Simulation summary

When Ir2AgRu4 (Imm2) (at 2 GPa) is calculated with r2SCAN meta-GGA, the density of states within about 0.2 eV of the Fermi level is 0.953 states/eV per atom.
We ran optB88-vdW on Ni5Ag2Sn (I4/mmm) (on the lattice of Ni5Cu2Sn) and found that its density of states within about 0.2 eV of the Fermi level is 0.841 states/eV per atom.
We ran r²SCAN+SOC on MAX-phase Zr2InN (+1% uniaxial strain along [0001], other dimensions held) and found that its density of states within about 0.2 eV of the Fermi level is 0.407 states/eV per atom, its energy relative to the unstrained cell is 1.273 meV/atom and its uniaxial stress, positive in tension is 2.277 GPa.
When MoPd3Si5 (P3m1) (on the lattice of MoNi3Si5) is calculated with DFT (PBEsol), the density of states within about 0.2 eV of the Fermi level is 0.416 states/eV per atom.
When TaMo2S3Se3 (Cm) (+1.5% biaxial strain in the (001) plane, other dimensions held) is calculated with v2-sregTM, the density of states within about 0.2 eV of the Fermi level is 0.330 states/eV per atom.
When YAuZn4 (F-43m) is calculated with HLE17, the density of states within about 0.2 eV of the Fermi level is 0.542 states/eV per atom.
When Hf3S4Te2 (C2/m) is calculated with HSE06+D3(BJ), the density of states within about 0.2 eV of the Fermi level is 0.075 states/eV per atom.
When Mn2NiIn3 (P4/mmm) (+3% biaxial strain in the (110) plane, other dimensions held) is calculated with r2SCAN meta-GGA, the density of states within about 0.2 eV of the Fermi level is 0.534 states/eV per atom, the spin polarisation near the Fermi level is -41.75 % and the largest spin moment on one atom is 3.694 μB.
When Sr4GaSi3 (Pmm2) (+1% uniaxial strain along [001], other dimensions held) is calculated with WC, the density of states within about 0.2 eV of the Fermi level is 0.357 states/eV per atom.
When Sc4LiCu2Zn (R-3m) is calculated with WC, the density of states within about 0.2 eV of the Fermi level is 1.016 states/eV per atom.
When AgAl2S4 (P-42m) (+1% biaxial strain in the (001) plane) is calculated with optB88-vdW, the density of states within about 0.2 eV of the Fermi level is 0.621 states/eV per atom, the energy relative to the unstrained cell is 1.254 meV/atom and the mean in-plane stress, positive in tension is 0.812 GPa.
When UNi4Al (F-43m) (+3% biaxial strain in the (001) plane) is calculated with BEEF-vdW (remark: doubtful: the average over energy may be far from the value at the Fermi level itself, and can even change the other way), the density of states within about 0.2 eV of the Fermi level is 1.714 states/eV per atom.
We ran MS-B86bl on Rh3ReAs4 (Pm) (-1% biaxial strain in the (001) plane) and found that its density of states within about 0.2 eV of the Fermi level is 0.497 states/eV per atom.
When CoRuAgCu (Pmm2) is calculated with rMS-RPBEl, the density of states within about 0.2 eV of the Fermi level is 0.733 states/eV per atom, the mean Fermi velocity is 3.823 10⁵ m/s, the spin polarisation near the Fermi level is -6.09 % and the largest spin moment on one atom is 1.887 μB.
We ran DFT (PBEsol) on Ti2Nb3Ni5 (P4/mmm) and found that its density of states within about 0.2 eV of the Fermi level is 1.070 states/eV per atom.
When CsCl-type rhodium aluminide (+1.5% biaxial strain in the (001) plane, other dimensions held) is calculated with LAK, the density of states within about 0.2 eV of the Fermi level is 0.295 states/eV per atom, the mean Fermi velocity is 5.303 10⁵ m/s, the energy relative to the unstrained cell is 8.477 meV/atom and the mean in-plane stress, positive in tension is 6.466 GPa.